HSE06 on r2SCAN geometries run on amorphous In-Zn oxide (In:Zn = 1:2), hydroxyl's H at interstitial H (charge -1; with two electrons trapped on metals) (remark: such values missed their lab check, which had only other elements; a learned potential made the glass; most sites may ionize in a larger cell; most sites include a lasting rearrangement of the glass; most sites are probably less stable than at charge +1) finished: site-averaged ²H NMR quadrupolar coupling magnitude C_Q (29 sites) = 0.248 MHz, lowest absolute value of C_Q(²H) across 29 sites = 0.139 MHz, maximum magnitude of the ²H quadrupolar coupling constant C_Q over 29 sites = 0.320 MHz, spread (1 s.d.) in the absolute value of the nuclear quadrupole coupling constant C_Q of ²H among 29 sites = 0.048 MHz, mean abs(C_Q) for ²H over the 5 sites whose O is coordinated to 2 In + 1 Zn = 0.208 MHz, mean abs(C_Q) for ²H over the 4 sites whose O is coordinated to 1 In + 1 Zn = 0.262 MHz